{"compound": "the aqueous cleavage of the Si-N bond of SiF3-NHSiF3 (a cluster model of silicon nitride) by HF2⁻", "system": "3 further explicit waters, etchant at 1 mol/L, associative path", "method": "LC-ωPBE-D3(BJ)/SMD//B3LYP-D4", "remark": "this method missed its lab check", "ΔG(TS4) vs. separated reactants (2 H transfers, 25 °C) [kJ mol⁻¹]": -13.0, "ΔG‡ of TS5 measured from the separated reactants (H-transfer step, 25 °C) [kJ mol⁻¹]": -41.6, "relative free energy ΔG of the adduct IM5 at 25 °C (separated reactants taken as zero) [kJ mol⁻¹]": -46.1, "G_rel of the 6th TS (Si–N bond scission, T = 25 °C, zero at separated reactants) [kJ mol⁻¹]": -35.8, "ΔGPC relative to isolated reactants (T = 25 °C) [kJ mol⁻¹]": -83.1}
{"compound": "oxidation of the Cd–Te bond in the CdTe cluster model Cd(OH)(H₂O)₂-TeH by Br₂ in aqueous solution", "system": "stepwise oxidation mechanism, 3 additional explicit waters, etchant concentration 1 mol/L", "method": "ωB97M-V/SMD//B3LYP-D4", "remark": "this method missed its lab check; in ωB97M-V/SMD it lies below a neighboring minimum, so is no barrier from that side; the vibrations don't confirm a saddle; a structure keeps a stray imaginary mode; includes the metal's uptake of water; the metal may hold too few waters", "Gibbs energy of the fourth transition state relative to the separated reactants (Cd-Br forms and Cd-Te breaks, 25 °C) [kJ/mol]": -156.7}
{"compound": "Si-O bond-breaking step in wet etching of Sn silicate by aqueous H₃PO₄ (cluster model SiF₃-OSn(OH)₃)", "system": "3 additional explicit water molecules, 1 M etchant, associative mechanism", "method": "ωB97M-V/C-PCM//B3LYP-D4", "remark": "this method missed its lab check; in ωB97M-V/SMD it lies below a neighboring minimum, so is no barrier from that side; includes the metal's uptake of water; the metal may hold too few waters; forms with a further bridge, which can be much lower, were left out", "relative Gibbs energy of TS4 (hydrogen transfer, 25 °C, separated reactants taken as zero) [kJ mol⁻¹]": -41.9}
{"compound": "NH₂O⁻ attack in aqueous solution that breaks the Si–Si bond of SiH₂-Si on a (100)-type edge of a ten-atom silicon cage passivated with hydrogen", "system": "3 additional explicit water molecules, 1 M etchant, associative mechanism", "method": "PBE0-D3(BJ)/SMD//B3LYP-D4", "remark": "this method missed its lab check", "relative Gibbs energy of TS4 (hydrogen transfer, 25 °C, separated reactants taken as zero) [kJ mol⁻¹]": 59.2, "ΔGPC relative to isolated reactants (T = 25 °C) [kJ mol⁻¹]": -22.2}
{"compound": "H₃PO₄-induced splitting of SiF₃-OSi(OH)₃ (SiO₂ model cluster) at its Si–O bond under aqueous conditions", "system": "6 additional explicit water molecules, 1 M etchant, associative mechanism", "method": "PBE0-D3(BJ)/SMD//B3LYP-D4", "remark": "this method missed its lab check", "ΔG(TS4) vs. separated reactants (Si-O breaks, H transfer, 25 °C) [kJ mol⁻¹]": 42.7, "ΔGPC relative to isolated reactants (T = 25 °C) [kJ mol⁻¹]": 17.8}
{"compound": "the aqueous cleavage of the Si-As bond of SiH2(OH)-AsH2 (a cluster model of arsenic-doped silicon) by HF with H3O⁺", "system": "3 further explicit waters, etchant at 1 mol/L, its parts already together, associative path", "method": "PBE0-D3(BJ)/SMD//B3LYP-D4", "remark": "this method missed its lab check", "Gibbs free energy change at 25 °C on going from the separated reactants to transition state 4 (breaking of the Si-As bond) [kJ mol⁻¹]": 38.2, "ΔGPC relative to isolated reactants (T = 25 °C) [kJ mol⁻¹]": -51.7}
{"compound": "Si–O bond hydrolysis of Si(OH)₂F-OH in water", "system": "in neat water with 3 additional explicit waters, associative route", "method": "DLPNO-CCSD(T)/CBS//B3LYP-D4 plus ωB97M-V/SMD solvation", "remark": "this method missed its lab check", "Gibbs free energy change at 25 °C on going from the separated reactants to transition state 4 (breaking of the Si-O bond) [kJ mol⁻¹]": 37.2, "ΔGPC relative to isolated reactants (T = 25 °C) [kJ mol⁻¹]": 6.7}
{"compound": "Si-N bond scission by aqueous HF in SiF₃-NHSiH₃ (a model cluster for Si3N4)", "system": "cluster-continuum, 1 added explicit waters, etchant at 1 M, addition–elimination via an adduct", "method": "DLPNO-CCSD(T)/CBS//B3LYP-D4 plus ωB97M-V/SMD solvation", "remark": "this method missed its lab check; no saddle was found, so a constrained structure stands in for it", "Gibbs free energy change at 25 °C on going from the separated reactants to transition state 4 (breaking of the Si-N bond) [kJ mol⁻¹]": 10.4}
{"compound": "the aqueous cleavage of the Si-O bond of SiF-O at a corner of the prism Si6O9, on the edge between its two triangles, whose other corners bear H (a cluster model of SiO2) by HF2⁻", "system": "3 further explicit waters, etchant at 1 mol/L, associative path", "method": "LC-ωPBE-D3(BJ)/SMD//B3LYP-D4", "remark": "this method missed its lab check", "Gibbs free energy change at 25 °C on going from the separated reactants to transition state 4 (breaking of the Si-O bond) [kJ mol⁻¹]": 15.1, "ΔGPC relative to isolated reactants (T = 25 °C) [kJ mol⁻¹]": -12.7}
{"compound": "the aqueous cleavage of the Si-O bond of SiF3-OSiH3 (a cluster model of SiO2) by HF2⁻", "system": "6 further explicit waters, etchant at 1 mol/L, associative path", "method": "PBE0-D3(BJ)/SMD//B3LYP-D4", "remark": "this method missed its lab check", "Gibbs free energy change at 25 °C on going from the separated reactants to transition state 4 (breaking of the Si-O bond) [kJ mol⁻¹]": -10.5, "ΔGPC relative to isolated reactants (T = 25 °C) [kJ mol⁻¹]": -17.0}
{"compound": "silicon nitride wet-etch step in which aqueous HF with HCl breaks the Si-N bond of the model cluster Si(NH₂)F₂-NHSiH₃", "system": "3 more waters included explicitly, 1 mol dm⁻³ etchant with its components already associated, proceeds associatively", "method": "PBE0-D3(BJ)/SMD//B3LYP-D4", "remark": "this method missed its lab check", "ΔG(TS4) vs. separated reactants (Si-N breaks, H transfer, 25 °C) [kJ mol⁻¹]": -43.6, "ΔGPC relative to isolated reactants (T = 25 °C) [kJ mol⁻¹]": -104.4}
{"compound": "Si-N bond scission by aqueous HF in Si(NHSiH₃)F₂-NHSiH₃ (a model cluster for Si3N4)", "system": "3 additional explicit water molecules, 1 M etchant, associative mechanism", "method": "PBE0-D3(BJ)/SMD//B3LYP-D4", "remark": "this method missed its lab check", "Gibbs free energy change at 25 °C on going from the separated reactants to transition state 4 (breaking of the Si-N bond) [kJ mol⁻¹]": 17.0}
{"compound": "aqueous reaction Si(NH₂)F₂-N(SiH₃)₂ + H₂PO₄⁻ (Si–N scission, SiN_x cluster model)", "system": "3 additional explicit water molecules, 1 M etchant, associative mechanism", "method": "ωB97M-V/SMD//B3LYP-D4", "remark": "this method missed its lab check; in ωB97M-V/SMD it lies below a neighboring minimum, so is no barrier from that side", "relative Gibbs energy of TS4 (hydrogen transfer, 25 °C, separated reactants taken as zero) [kJ mol⁻¹]": -36.1}
{"compound": "aqueous hydrolytic cleavage of the Si-O bond of SiF₃-OSiH₃ (SiO₂ cluster model) with acetic acid assistance", "system": "3 additional explicit water molecules, 1 M etchant, associative mechanism", "method": "LC-ωPBE-D3(BJ)/SMD//B3LYP-D4", "remark": "this method missed its lab check", "Gibbs free energy change at 25 °C on going from the separated reactants to transition state 4 (breaking of the Si-O bond) [kJ mol⁻¹]": 27.1, "ΔGPC relative to isolated reactants (T = 25 °C) [kJ mol⁻¹]": 17.4}
{"compound": "Si–Si oxidation reaction between the HO₂⁻ anion and the SiF₃–SiH₂SiH₃ molecular cluster model of silicon in water", "system": "stepwise oxidation mechanism, 3 additional explicit waters, etchant concentration 1 mol/L", "method": "ωB97M-V/C-PCM//B3LYP-D4", "remark": "this method missed its lab check", "Gibbs energy of the fourth transition state relative to the separated reactants (2 Si-O bonds form, Si-Si breaks, O-O breaks and H transfer, 25 °C) [kJ/mol]": -22.5, "ΔGPC relative to isolated reactants (T = 25 °C) [kJ mol⁻¹]": -604.2}
{"compound": "the aqueous cleavage of the Zr-O bond of Zr(OH)3-OZr(OH)3 (a cluster model of ZrO2) by H3PO4", "system": "1 further explicit water, etchant at 1 mol/L, a path on which the metal first binds the new group", "method": "r²SCAN-D4/SMD//B3LYP-D4", "remark": "this method missed its lab check; includes the metal's uptake of water; the metal may hold too few waters; forms with a further bridge, which can be much lower, were left out", "Gibbs free energy change at 25 °C on going from the separated reactants to transition state 4 (breaking of the Zr-O bond) [kJ mol⁻¹]": -63.0, "ΔGPC relative to isolated reactants (T = 25 °C) [kJ mol⁻¹]": -70.5}
{"compound": "cleavage of the Ge-N bond by aqueous F⁻ in the GeF₃-NHGe(OH)₃ cluster model of an oxidized Ge nitride surface", "system": "3 additional explicit water molecules, 1 M etchant, associative mechanism", "method": "LC-ωPBE-D3(BJ)/SMD//B3LYP-D4", "remark": "this method missed its lab check", "Gibbs free energy change at 25 °C on going from the separated reactants to transition state 4 (breaking of the Ge-N bond) [kJ mol⁻¹]": -35.0, "ΔGPC relative to isolated reactants (T = 25 °C) [kJ mol⁻¹]": -71.0}
{"compound": "NH₃-facilitated splitting of the Si–N linkage of Si(NH₂)F₂-NHSiH₃ (a molecular model of silicon nitride) by water in aqueous media", "system": "3 additional explicit water molecules, 1 M etchant, associative mechanism", "method": "ωB97M-V/SMD//B3LYP-D4", "remark": "this method missed its lab check; in ωB97M-V/SMD it lies below a neighboring minimum, so is no barrier from that side", "relative Gibbs energy of TS4 (hydrogen transfer, 25 °C, separated reactants taken as zero) [kJ mol⁻¹]": -3.4, "ΔG‡ of TS5 measured from the separated reactants (H-transfer step, 25 °C) [kJ mol⁻¹]": -7.7}